First-principles data

Formula & Symmetry & Case & Functional & Remark & Result \\
\hline
CaIrAl4Si2 & P4/mmm & Ta substituting for Ca, 1 in 4 & hybrid DFT (HSE06) & - & density of states within about 0.4 eV of the Fermi level 0.265 states/eV per atom \\
Pd₈Zn₂P (palladium zinc phosphide) & P4/mmm & point defect Cd_Zn, 1 in 8 & DFT (PBEsol) & - & density of states within about 0.4 eV of the Fermi level 0.680 states/eV per atom \\
Ti4RuNi3 & P4/mmm & - & HSE12 & - & density of states within about 0.4 eV of the Fermi level 0.705 states/eV per atom \\
Ta-Sn compound Ta₃Sn & Pm3̄n & point defect Cd_Ta, 1 in 24 & v2-sregTM & - & density of states within about 0.4 eV of the Fermi level 0.792 states/eV per atom \\
Ba-Mg-Pd-Al compound BaMgPdAl & R3m & point defect Ga_Al, 1 in 8 & hybrid DFT (HSE06) & - & density of states within about 0.4 eV of the Fermi level 0.574 states/eV per atom \\
Pt2Se3Te & P3m1 & neutral Pt-on-Te antisite (site 2 of 2), 36-atom cell & rVV10 & doubtful: the average over energy may be far from the value at the Fermi level itself, and can even change the other way & density of states within about 0.4 eV of the Fermi level 0.308 states/eV per atom \\
Ni-Cu compound Ni₃Cu & Cmmm & point defect V_Cu[0], 32-atom cell & SOGGA & - & density of states within about 0.4 eV of the Fermi level 1.542 states/eV per atom; spin polarisation near the Fermi level -46.47 %; net spin moment of the cell 11.81 μB; largest spin moment on one atom 0.581 μB \\
Mo-Sn compound MoSn₂ & I4/mcm & point defect Al_Sn, 1 in 16 & hybrid DFT (HSE06) & - & density of states within about 0.4 eV of the Fermi level 0.332 states/eV per atom \\
BaMg₂AgSi (barium magnesium silver silicide) & I4mm & point defect Si_Mg[0], 25-atom cell & vdW-DF-cx & - & density of states within about 0.4 eV of the Fermi level 0.423 states/eV per atom \\
Ca2Zn2SiGe & P-6m2 & - & DFT (PBEsol) & doubtful: the average over energy may be far from the value at the Fermi level itself, and can even change the other way & density of states within about 0.4 eV of the Fermi level 0.255 states/eV per atom \\
InGa2AlAs4 & C2/m & neutral Al-on-Ga antisite, 32-atom cell & DFT (LDA) & - & density of states within about 0.4 eV of the Fermi level 0.386 states/eV per atom \\
KTiS₂ (potassium titanium sulfide) & R3m & - & DFT (PBEsol) & - & density of states within about 0.4 eV of the Fermi level 0.589 states/eV per atom \\
Sc-Ir-Ag compound Sc₆IrAg₅ & Immm & point defect Mg_Ag (site 1 of 3), 1 in 10 & HSE12s & - & density of states within about 0.4 eV of the Fermi level 0.583 states/eV per atom \\
LaYGa2 & P4/mmm & - & SOGGA & - & density of states within about 0.4 eV of the Fermi level 0.541 states/eV per atom \\
CrTiTaC₃ (chromium titanium tantalum carbide) & Cm & point defect V_Ta[0] (site 2 of 2), 24-atom cell & DFT (r2SCAN) & - & density of states within about 0.4 eV of the Fermi level 0.362 states/eV per atom; spin polarisation near the Fermi level 4.18 %; net spin moment of the cell 0.438 μB; largest spin moment on one atom 1.869 μB \\
Ca₂Pd₄InSb₃ (calcium palladium indium antimonide) & P4̄m2 & point defect Ca_Pd[0] (site 2 of 3), 30-atom cell & DFT (r2SCAN) & - & density of states within about 0.4 eV of the Fermi level 0.416 states/eV per atom \\